DFT results

Pd3Ir (P63/mmc), on the lattice of Pd3Co
functional: DFT (LDA)
density of states within about 0.2 eV of the Fermi energy: 1.753 states/eV per atom

In2Al4As3P3 (P3m1), biaxially strained by -1.5% in the (0001) plane
functional: DFT-HSE06
out-of-plane strain ε⊥ for the (0001) orientation: 0.806 %

RbLiCoSe2 (I-4m2), fixed RbLiCdSe2 cell
functional: DFT-HSE06
maximum site-projected spin moment: 2.599 Bohr magnetons

VNi (P4/mmm)
functional: DFT-PBEsol
formation energy: -0.20 eV per atom

TiMoGe (Pnma)
functional: BLYP
density of states within about 0.4 eV of the Fermi energy: 0.568 states/eV per atom

PtTiMoS6 (P3m1), fixed PtSnMoS6 cell
functional: r2SCAN+rVV10
mean nearest-neighbour (NN) spacing: 2.431 Å
mean distance between the titanium site and the 6 closest atoms: 2.444 Å

Y3SbO6 (R-3)
functional: MACE-MPA-0 (machine-learned potential)
V/N: 15.6 Å³/atom

WCo8 (I4/mmm)
functional: DFT-r2SCAN
formation energy: 0.12 eV per atom

TaVSi6C8 (Pm)
functional: DFT-r2SCAN
density of states within about 0.4 eV of the Fermi energy: 0.191 states/eV per atom
near-EF spin polarization: 3.51 %
maximum site-projected spin moment: 0.782 Bohr magnetons

V4WC4P (R-3m)
functional: r2SCAN+rVV10
formation energy: -0.46 eV per atom

Sr2PbO4 (P2_1/c)
functional: DFT-r2SCAN
remark: doubtful: two programs disagree under PBEsol
hole effective mass mh* harmonically averaged over directions: 2.237 m0

LiCN (Pnma), [001], [010] shear strain component = +3.6%
functional: DFT-HSE06
electron effective mass: 1.33 m0

Mn2AlGa (P4/mmm)
functional: DFT (LDA)
remark: doubtful: it relaxed to a cell whose proportions differ from the given one's by over 8%
density of states within about 0.2 eV of the Fermi energy: 0.591 states/eV per atom
mean Fermi velocity ⟨vF⟩: 3.735 10⁵ m/s
near-EF spin polarization: -35.39 %
maximum site-projected spin moment: 2.098 Bohr magnetons

La2Pd4GeSb3 (P-4m2)
functional: DFT-r2SCAN
remark: doubtful
density of states within about 0.2 eV of the Fermi energy: 0.367 states/eV per atom

SnPbMg2Se2Te2 (P3m1)
functional: TASK
electron effective mass: 0.49 m0

MgIn2HfO6 (R-3), ε_[1-100] = -1%, uniaxial
functional: optB88-vdW
remark: doubtful
hole effective mass mh* harmonically averaged over directions: 1.661 m0

Au2CdGeSe2Te2 (Fmm2)
functional: OFR2
remark: doubtful: it includes the strain energy of another functional's geometry
formation energy: -0.13 eV per atom

Co4PtNi4 (I4/mmm), ε_[100] = -2.4%, uniaxial
functional: DFT-r2SCAN
density of states within about 0.2 eV of the Fermi energy: 0.808 states/eV per atom
near-EF spin polarization: -65.37 %
maximum site-projected spin moment: 1.949 Bohr magnetons
total energy per atom referenced to zero strain: 6.368 meV atom⁻¹
stress along the uniaxial loading direction (positive for tension): -7.760 GPa

TbPt2Si2 (I4/mmm)
functional: DFT (LDA)
density of states within about 0.2 eV of the Fermi energy: 2.747 states/eV per atom
near-EF spin polarization: -79.72 %
maximum site-projected spin moment: 5.820 Bohr magnetons

C6H4F8N2O6 (P-1)
functional: DFT (LDA)
calculated band gap Eg: 4.26 eV

Co2Au3In2Bi (Pmm2)
functional: DFT (LDA)
magnetic moment: 0.36 μB per atom

Cd3MgS3Se (Amm2)
functional: MACE-MPA-0+D3(BJ) (machine-learned potential)
lowest ω_opt(Γ) (< 0 if imaginary): 28.08 cm-1

In3GaAsSb3 (Pm)
functional: HSE12s
calculated Eg (direct): 0.211 eV

Pb5Sn3 (P4/mmm)
functional: PET-OMat-S (machine-learned potential)
C44: 5.88 GPa
Poisson's ratio (Hill): 0.409
longitudinal sound velocity vl (polycrystalline): 2.240 km s⁻¹
speed of sound (shear waves, polycrystal): 0.879 km s⁻¹
θD from the mean sound velocity: 94.78 K

Ba2SnTe3 (C2/c), biaxially strained by +1.5% in the (001) plane
functional: DFT-r2SCAN
total energy per atom referenced to zero strain: 3.083 meV atom⁻¹
mean in-plane normal stress in the tension-positive convention: 0.843 GPa

Al5GaP5As (Pmm2), [001], [010] shear strain component = +2.25%
functional: DFT (LDA)
hole effective mass mh* harmonically averaged over directions: 0.309 m0

Cu13Co2 (C2/m)
functional: SOGGA11
density of states within about 0.4 eV of the Fermi energy: 0.766 states/eV per atom
near-EF spin polarization: -49.91 %
maximum site-projected spin moment: 1.058 Bohr magnetons

TiCoCu (P4/nmm)
functional: mBEEF
remark: doubtful: it includes the strain energy of another functional's geometry
energy relative to the Cmcm phase: 1.87 meV atom⁻¹

CuZn2P2O8 (P-1), biaxially strained by -1.2% in the (100) plane
functional: DFT-HSE06
lattice parameter a: 4.909 Å
cell parameter along the b axis: 5.173 Å
c: 6.449 Å
crystallographic density Dx: 4.433 g/cc
mean nearest-neighbour (NN) spacing: 1.629 Å
shortest bond length from O to its first coordination sphere: 1.511 Å

C3H9ClSn (P21/m)
functional: r2SCAN+D3(BJ)-ATM
calculated band gap Eg: 5.18 eV

Ca4O2TeSe (Amm2)
functional: DFT-r2SCAN
formation energy: -2.54 eV per atom

V2CuSi (Ama2)
functional: DFT-r2SCAN
V/N: 12.6 Å³/atom